First-principles data

r2SCAN gives Ba2ZrPbO6 (space group Fm-3m, cubic) (under uniaxial strain of -1% in the [111] direction) (remark: without LO-TO splitting) a highest optical phonon frequency at Γ of 755 cm⁻¹.
Stillinger-Weber (force field) predicts that Cd2ZnSe2Te (space group P3m1) (remark: without LO-TO splitting) has a highest optical phonon frequency at Γ of 298 cm⁻¹.
PET-OMat-S (machine-learned potential) gives NbAu3 (space group P6_3/mmc, hexagonal) (remark: without LO-TO splitting) a highest optical phonon frequency at Γ of 168 cm⁻¹.
PBEsol predicts that LiO2Cl (space group C2/c, monoclinic) (remark: without LO-TO splitting) has a highest optical phonon frequency at Γ of 828 cm⁻¹.
SevenNet-0 (machine-learned potential) gives MgPd2Zn (space group P4/mmm, tetragonal) (remark: doubtful: it relaxed to a cell whose proportions differ from the given one's by over 8%; without LO-TO splitting) a highest optical phonon frequency at Γ of 243 cm⁻¹.
PBEsol gives Ra4SrO5 (space group I4/m, tetragonal) (lattice fixed to that of Ba4SrO5) (remark: without LO-TO splitting) a highest optical phonon frequency at Γ of 327 cm⁻¹.
MACE-MPA-0 (machine-learned potential) gives Mn2SnS4 (space group Cmmm, orthorhombic) ([010], [100] shear strain component = +1.5%) (remark: without LO-TO splitting) a highest optical phonon frequency at Γ of 282 cm⁻¹.
r2SCAN predicts that Cr2Mn (space group Cmcm, orthorhombic) (+1.6% isotropic strain within the (010) plane) (remark: without LO-TO splitting) has a highest optical phonon frequency at Γ of 329 cm⁻¹.
r2SCAN gives Sn4C5 (space group I4/m, tetragonal) (remark: without LO-TO splitting) a highest optical phonon frequency at Γ of 528 cm⁻¹.
r2SCAN gives BaAl2Se4 (space group I4/m, tetragonal) (remark: without LO-TO splitting) a highest optical phonon frequency at Γ of 438 cm⁻¹.
PBEsol predicts that MnNi7 (space group Fm-3m) (remark: without LO-TO splitting) has a highest optical phonon frequency at Γ of 313 cm⁻¹.
r2SCAN predicts that Ga2Y3N5 (space group R3m, rhombohedral) (remark: without LO-TO splitting) has a highest optical phonon frequency at Γ of 703 cm⁻¹.
r2SCAN gives Ba2GaBiO6 (space group Fm-3m, cubic) (remark: without LO-TO splitting) a highest optical phonon frequency at Γ of 673 cm⁻¹.
PET-OMAD-S (machine-learned potential) predicts that HfNiP (space group P-6m2, hexagonal) (-1.2% isotropic strain within the (0001) plane) (remark: without LO-TO splitting) has a highest optical phonon frequency at Γ of 474 cm⁻¹.
r2SCAN gives Al5AsSb4 (space group R3m, rhombohedral) (under uniaxial strain of +1% in the [1-100] direction) (remark: without LO-TO splitting) a highest optical phonon frequency at Γ of 358 cm⁻¹.
PBEsol predicts that Nb5Ag (space group Cmmm, orthorhombic) (under uniaxial strain of -1.5% in the [100] direction) (remark: without LO-TO splitting) has a highest optical phonon frequency at Γ of 233 cm⁻¹.